Calculated properties

* [Si(C$_{4}$H$_{4}$O$_{6}$)(OH)$_{3}$]- in aqueous media, trigonal bipyramidal, singlet, ligand bound by 1 alcohol O and 1 carboxyl O, protonated at alcohol O and carboxyl O; ligand, in any protonation state: L-tartrate: B3LYP-D4/C-PCM with no outer waters O-H bond length of the most positive H 0.981 Å, zero-point energy 361.3 kJ/mol, coordination number of Si 5
* w-GaN:Sc with Sc at 16.7% of cation sites, (0001) film at -1% biaxial strain, one quasi-random Ga40Sc8N48 cell: r2SCAN meta-GGA (remark: not checked against measurements) electromechanical coupling kt² 2.4 %
* MFM capacitor at V = 0 (film: Pca21 Hf$_{0.5}$Zr$_{0.5}$O$_{2}$ (001), both electrodes: TiB$_{2}$ (0001) with B termination), 8 cation planes thick, ordered alloy, AlB2-type TiB2 strained to fit the film, abrupt single-domain model, polarization counted from cubic fluorite, at the interface that the polarization points toward: r²SCAN+rVV10 (remark: not checked against measurements; the film reconstructed here) areal density of contacts from the film's O to the electrode's B 5.0 per nm², shortest length of contacts from the film's O to the electrode's B 1.50 Å, mean length of contacts from the film's O to the electrode's B 1.52 Å, areal density of contacts from the film's Hf to the electrode's B 16.4 per nm², shortest length of contacts from the film's Hf to the electrode's B 2.50 Å, mean length of contacts from the film's Hf to the electrode's B 2.73 Å
* MgO (space group Fm$\bar{3}$m), arsenic incorporated on the oxygen sublattice (As$_{\mathrm{O}}$), neutral, 1 unpaired electron: PBEsol (partly with r²SCAN force constants) + T-matrix and Boltzmann transport (remark: the same calculation in r2SCAN missed its lab check; leaves out scattering by the defect's spin or reorientation; sensitive to a small gap between the defect's levels) lattice thermal conductivity at 300 K (1e17 defects/cm³) 54.2 W/(m K), lattice thermal conductivity at 300 K (1e18 defects/cm³) 53.6 W/(m K), lattice thermal conductivity at 300 K (1e19 defects/cm³) 49.2 W/(m K), lattice thermal conductivity at 300 K (1e20 defects/cm³) 32.2 W/(m K), lattice thermal conductivity at 300 K (1e21 defects/cm³) 12.1 W/(m K)